Simulation summary

## amorphous MoO3 with 4.1 OH per nm² (a model of molybdenum's native oxide), reaction C6H11O* + H2 → C6H12O + H* at a full inhibitor layer of 3-hexyne (bound by hexyne + H* → C6H11*; 2.7 per nm²), 1.46 nm² cell, gas at 10 Pa
transition-state theory on optB88-vdW//r2SCAN+rVV10 results
remark: r2SCAN+rVV10 missed its lab check on layers' densities and losses; one patch of a glass that a learned potential made; with estimated vibrations
log10 k_fwd (k_fwd in s⁻¹, adsorbed reactant) at 250 °C: -10.0

## amorphous SiO2 with 4.1 OH per nm², reaction OH* + Si(nBu)(OH)3 → C4H11O3Si* + H2O (Si(nBu)(OH)3 = butyltrihydroxysilane), 1.45 nm² cell, gas at 10 Pa
transition-state theory on ωB97M-V//r2SCAN+rVV10 results
remark: r2SCAN+rVV10 missed its lab check on sticking probabilities; a higher saddle may lie on the way; one patch of a glass that a learned potential made; the adsorbed and transition states count from slightly different forms of the surface; the reference surface relaxed to a lower form; the slab has a lower form
log10 k_fwd (k_fwd in s⁻¹, adsorbed reactant) at 250 °C: -1.6

## Ge(100)-(2×1), with one H on each dimer atom, reaction Ge-H* + PH2(tBu) → Ge-tBu* + PH3 (PH2(tBu) = (tert-butyl)phosphine), 1.28 nm² cell, gas at 10 Pa
transition-state theory on ωB97M-V//r2SCAN+rVV10 results
remark: r2SCAN+rVV10 missed its lab check on sticking probabilities; from a constrained structure, not a true saddle; with estimated vibrations
log10 k_fwd (k_fwd in s⁻¹, adsorbed reactant) at 250 °C: -12.9

## hydroxylated monoclinic ZrO2(-111), with 4.5 bridging OH per nm², carrying the product of Ru(dmbd)(CO)3 → Ru(dmbd)(CO)2* + CO, reaction Ru(dmbd)(CO)2* + H2 → Ru(dmbd)(CO)(H2)* + CO, 10 Pa gas pressure, 1.33 nm² cell
transition-state theory on ωB97M-V//r2SCAN+rVV10 results
remark: not checked against measurements
log10 k_fwd (k_fwd in s⁻¹, adsorbed reactant) at 250 °C: -4.3

## a-HfO2 slab with 6.7 surface OH per nm², reaction C6H15Si* + H2O → C6H16OSi + H* at a full inhibitor layer of butyl(dimethylamino)dimethylsilane (bound by SiMe2(nBu)(NMe2) + H* → SiC6H15* + C2H7N; 2.5 per nm²), 10 Pa gas pressure, 1.19 nm² cell
transition-state theory on rev-vdW-DF2//r2SCAN+rVV10 results
remark: r2SCAN+rVV10 missed its lab check on layers' densities and losses; one patch of a glass that a learned potential made; the saddle may be that of another motion; with estimated vibrations
log10 k_fwd (k_fwd in s⁻¹, adsorbed reactant) at 250 °C: 2.1

## Si(100)-(2×1), with one OH and one H on each dimer, and every OH on the same side of the row, reaction Si-H* + Ru(tmm)(CO)3 → Si-Ru(CO)3(tmm·H)* (Ru(tmm)(CO)3 = tricarbonyl(trimethylenemethane)ruthenium), 1.18 nm² cell, gas at 10 Pa
transition-state theory on rev-vdW-DF2//r2SCAN+rVV10 results
remark: this method missed its lab check on sticking probabilities; from a constrained structure, not a true saddle; with estimated vibrations
log10 k_fwd (k_fwd in s⁻¹, adsorbed reactant) at 250 °C: -2.4

## clean CoSi2(111) terminated by a Si-Co-Si trilayer, reaction Hf(NMe2)4 → Hf(NMe2)3* + NMe2* (Hf(NMe2)4 = tetrakis(dimethylamido)hafnium) at a full inhibitor layer of butanethiol (bound by BuSH → C4H9S* + H*; 3.6 per nm²), less one molecule per cell,, 10 Pa gas pressure, 1.10 nm² cell
transition-state theory on optB88-vdW//r2SCAN+rVV10 results
remark: not checked against measurements; an unconfirmed saddle; with estimated vibrations
log10 k_fwd (k_fwd in s⁻¹, adsorbed reactant) at 250 °C: -9.9

## bare ruthenium(0001), reaction Ta(NMe2)5 → Ta(NMe2)4* + NMe2* (Ta(NMe2)5 = pentakis(dimethylamido)tantalum) at a full inhibitor layer of bis(dimethylamino)dimethylsilane (bound by SiMe2(NMe2)2 → SiC6H17N2* + ½ H2; 1.9 per nm²), less one molecule per cell,, 10 Pa gas pressure, 1.57 nm² cell
transition-state theory on rev-vdW-DF2//r2SCAN+rVV10 results
remark: not checked against measurements; from a constrained structure, not a true saddle; the inhibitors move aside, over an unknown barrier; the top may be a constrained point on the way into the layer; with estimated vibrations
log10 k_fwd (k_fwd in s⁻¹, adsorbed reactant) at 250 °C: -6.4

## bare molybdenum(110), reaction MoCl5 → MoCl4* + Cl* at a full inhibitor layer of FC6H4NH2 (bound by FC6H4NH2 → C6H5NF* + ½ H2; 2.6 per nm²), less one molecule per cell,, 10 Pa gas pressure, 1.54 nm² cell
transition-state theory on rev-vdW-DF2//r2SCAN+rVV10 results
remark: not checked against measurements; its electronic state is in doubt; with estimated vibrations
log10 k_fwd (k_fwd in s⁻¹, adsorbed reactant) at 400 °C: 10.2

## bare TiN(100), reaction MoCl5 → MoCl4* + Cl* at a full inhibitor layer of methanesulfonic acid (bound by MeSO3H → CH3SO3* + ½ H2; 5.6 per nm²), 1.78 nm² cell, gas at 10 Pa
transition-state theory on optB88-vdW//r2SCAN+rVV10 results
remark: not checked against measurements; from a constrained structure, not a true saddle; the adsorbed precursor is ionized, so this holds only at about one per cell; with estimated vibrations
log10 k_fwd (k_fwd in s⁻¹, adsorbed reactant) at 400 °C: -22.5

## bare tungsten(110), reaction Hf(MeCp)2Me2 → Hf(MeCp)Me2* + MeCp* (Hf(MeCp)2Me2 = dimethylbis(methylcyclopentadienyl)hafnium) at a full inhibitor layer of acetic acid (bound by AcOH → C2H3O2* + ½ H2; 7.4 per nm²), 10 Pa gas pressure, 1.48 nm² cell
transition-state theory on optB88-vdW//r2SCAN+rVV10 results
remark: not checked against measurements; a surface atom is drawn up, over an unknown barrier; from a constrained structure, not a true saddle; its electronic state is in doubt; the inhibitors move aside, over an unknown barrier; with estimated vibrations
log10 k_fwd (k_fwd in s⁻¹, adsorbed reactant) at 250 °C: -75.5

## model of the native oxide film on cobalt, wurtzite CoO(0001) with bridging OH at a surface density of 5.7 nm⁻², reaction MoCl5 → MoCl4* + Cl* at a full inhibitor layer of butylphosphonic acid (bound by BuPO3H2 → PC4H10O3* + H*; 2.8 per nm²), 10 Pa gas pressure, 1.40 nm² cell
transition-state theory on HSE06-D3(BJ)//r2SCAN+rVV10 results
remark: not checked against measurements; from a constrained structure, not a true saddle; with estimated vibrations
log10 k_fwd (k_fwd in s⁻¹, adsorbed reactant) at 400 °C: 3.4

## TiC (100), bare, reaction HfCp(NMe2)3 → C11H22HfN3* + H* (by C-H scission; HfCp(NMe2)3 = (cyclopentadienyl)tris(dimethylamido)hafnium), 10 Pa gas pressure, 1.21 nm² cell
transition-state theory on optB88-vdW//r2SCAN+rVV10 results
remark: r2SCAN+rVV10 missed its lab check on sticking probabilities; with estimated vibrations
log10 k_fwd (k_fwd in s⁻¹, adsorbed reactant) at 250 °C: 2.3

## a-Si3N4 slab terminated by NH2 (4.3 nm⁻²) and NH (4.3 nm⁻²), reaction N-H* + HfCp(NMe2)3 → N-Hf(NMe2)3* + CpH (HfCp(NMe2)3 = (cyclopentadienyl)tris(dimethylamido)hafnium), 10 Pa gas pressure, 1.16 nm² cell
transition-state theory on rev-vdW-DF2//r2SCAN+rVV10 results
remark: this method missed its lab check on sticking probabilities; a lower, reacted state exists; crowded by its periodic images; its edge-sharing tetrahedra may be unusually reactive; one patch of a glass that a learned potential made; the slab has a lower form; with estimated vibrations
log10 k_fwd (k_fwd in s⁻¹, adsorbed reactant) at 250 °C: -0.3

## bare copper(111), reaction [C8H17O3P]H* + Ru(EtCp)2 → [C8H17O3P]Ru(EtCp)* + EtCpH (Ru(EtCp)2 = bis(ethylcyclopentadienyl)ruthenium) at a full inhibitor layer of octylphosphonic acid (bound by OctPO3H2 → PC8H18O3* + ½ H2; 5.4 per nm²), 10 Pa gas pressure, 1.48 nm² cell
transition-state theory on rev-vdW-DF2//r2SCAN+rVV10 results
remark: not checked against measurements; from a constrained structure, not a true saddle; with estimated vibrations
log10 k_fwd (k_fwd in s⁻¹, adsorbed reactant) at 250 °C: -95.4

## bare Co(0001), reaction [C2H5O]* + MoCl5 → Cl* + [C2H5O]MoCl4* at a full inhibitor layer of ethanol (bound by EtOH → C2H5O* + ½ H2; 5.4 per nm²), 1.47 nm² cell, gas at 10 Pa
transition-state theory on optB88-vdW//r2SCAN+rVV10 results
remark: not checked against measurements; from a constrained structure, not a true saddle; its electronic state is in doubt; the adsorbed precursor is ionized, so this holds only at about one per cell; the rate leaves out the wait in a deeper state, so may be far too fast; the top may be a constrained point on the way into the layer; with estimated vibrations
log10 k_fwd (k_fwd in s⁻¹, adsorbed reactant) at 400 °C: 8.0